Y<sub>4</sub>Ge<sub>2</sub>BrCl<sub>3</sub> in Cm was studied in r2SCAN+D3(BJ), where its E<sub>f</sub> equals -1.94 eV/atom. Within r2SCAN meta-GGA, ZrTaSi in Imma is found to have an E<sub>f</sub> of -0.48 eV/atom.